DFT results

HSE06 hybrid DFT predicts that Hf2Cu2GeSiBiSb [I2_12_12_1, no. 24] has a calculated band gap of 0.00 eV.